Simulation summary

Zr₆GeSb₂ (space group P-62c) by r2SCAN meta-GGA (remark: doubtful: a label or description may not fit the structure that was computed) -> energy relative to the P-62m order with 50% unlike pairs 84.30 meV/atom